r2SCAN ΔSCF predicts that a Hf atom (bonded to 7 O at 2.07 to 2.36 Å; 2.9 Å from the defect's centre; 2.7 Å into the amorphous HfO2 from the electrode's outer plane) at O on N's site (in the electrode's outer plane) in a stack of amorphous HfO₂ film with TiN(001) top and bottom electrodes and 5.2 × 10¹⁴ cm⁻² of extra oxygen (remark: atoms' shifts narrowly missed their lab check; one small model of the interface; the stack has a lower, rebuilt form; the frozen core made Hf's shifts 21% too large in test molecules) has a defect-induced shift in the Hf 4f binding energy of the same atom of 0.02 eV.

PBEsol ΔSCF on r2SCAN geometries gives interstitial H next to interstitial H in HfSiO4 in I41/amd (charge 0, atom: Hf with 8 O at 2.12 to 2.26 Å and 2 H at 2.22 Å, 2.2 Å from the defect) (remark: such values missed their lab check, which had only other elements; the frozen core may make Hf's shifts 10 to 20% too large) a Hf 4f binding energy shift with respect to the pristine bulk of 0.14 eV.

r2SCAN ΔSCF gives S on O's site next to interstitial H in monoclinic HfO2 in P21/c (charge +1, on the O site with 3 Hf at 2.04 to 2.14 Å, atom: Hf with 6 O at 2.04 to 2.27 Å and 1 S at 2.57 Å, 2.6 Å from the defect) (remark: such values missed their lab check, which had only other elements; the frozen core may make Hf's shifts 10 to 20% too large) a Hf 4f binding energy shift with respect to the pristine bulk of 0.16 eV, an initial-state contribution to the Hf 4f core-level shift relative to the perfect crystal of 0.31 eV and a final-state relaxation contribution to the Hf 4f BE shift from the perfect-lattice value of -0.15 eV.

PBEsol ΔSCF on r2SCAN geometries predicts that a vacancy on the oxygen sublattice next to a vacancy on the oxygen sublattice in HfZrO₄ in #7 (polar orthorhombic phase, Hf and Zr in alternate (001) planes, charge -2, on the O site with 2 Hf at 2.04 to 2.13 Å and 1 Zr at 2.17 Å and the O site with 2 Hf at 2.13 to 2.25 Å and 2 Zr at 2.13 to 2.26 Å, atom: Hf with 5 O at 2.09 to 2.31 Å, 1.9 Å from the defect) (remark: such values missed their lab check, which had only other elements; the frozen core may make Hf's shifts 10 to 20% too large) has a Hf 4f binding energy shift with respect to the pristine bulk of -1.37 eV.

HSE06 ΔSCF gives a Hf atom (bonded to 7 O at 2.04 to 2.28 Å; 2.5 Å from the defect's centre; 1.4 Å into the orthorhombic Hf0.5Zr0.5O2 from the interface) at an O vacancy (charge 0; 0.7 Å into the amorphous SiO2 from the interface) in a stack of amorphous SiO₂ with an orthorhombic Hf₀.₅Zr₀.₅O₂(100) overlayer (remark: atoms' shifts narrowly missed their lab check; one small model of the interface; the alloy is an ordered stand-in; atoms move off their sites; the frozen core made Hf's shifts 21% too large in test molecules) a core-level Hf 4f binding-energy shift (relative to the mean line inside the orthorhombic Hf0.5Zr0.5O2 without the defect) of 0.21 eV.

r2SCAN ΔSCF on HSE06 geometries predicts that a Hf atom (bonded to 6 O at 1.97 to 2.49 Å; 3.8 Å from the defect's centre; 0.5 Å into the amorphous HfO2 from the interface) at an O vacancy (charge 0; 4.1 Å into the amorphous HfO2 from the interface) in a stack of amorphous HfO2 on amorphous Al2O3 (remark: atoms' shifts narrowly missed their lab check; one small model of the interface; the frozen core made Hf's shifts 21% too large in test molecules) has a Hf 4f binding energy shift relative to the average inside the defect-free amorphous HfO₂ of -0.45 eV.